DFT results

Formula	Symmetry	Case	Method	Remark	Highest-frequency Γ mode without LO–TO splitting [1/cm]
Ni$_{4}$RhFe	Amm2	-	MACE-MPA-0 (machine-learned potential)	without LO-TO splitting	257
Cu$_{2}$BaGeSe$_{4}$	I222	biaxially strained by +1.5% in the (001) plane, cell otherwise fixed	r2SCAN meta-GGA	without LO-TO splitting	271
Sn$_{5}$Si$_{2}$C	P3m1	at 2 GPa	DFT (PBEsol)	without LO-TO splitting	695
HgCu$_{2}$I$_{4}$	P$\bar{4}$2m	-	DFT (PBEsol)	without LO-TO splitting	150